Mg2ZnSn3O6 (Fmm2, no. 42) | HSE06 (remark: doubtful: it includes the strain energy of another functional's geometry) | ΔH_mix relative to MgSnO2 (I4mm) and ZnSnO2 (I4mm): 5.493 meV per atom